Calculated properties

H_{i} in In7AsP6 (space group Cmc2_1) was studied in the study of a defect (r2SCAN+rVV10, against HSE06's band edges), where its formation energy of the defect with the Fermi level at mid-gap, under growth conditions that favour it equals 1.71 eV. Within r2SCAN, EuRu2P2 (space group I4/mmm) is found to have a maximum local magnetic moment of 6.78 μ_B, a magnetization of 0.92 T, an abs((N_↑ − N_↓)/(N_↑ + N_↓)) at E_F of 38 % and an energy change from FM to the most stable non-FM ordering of 10 meV per magnetic atom. Ba3ZnO4 (space group Cmm2) (temperature: 1200) was studied in PET-MAD, by classical dynamics, where its mean α_L (300–1200 K) from uMLIP molecular dynamics equals 24.6 ppm/K. Ti3WN6 (space group Ia-3) was studied in r2SCAN, where its incompressibility equals 249 GPa.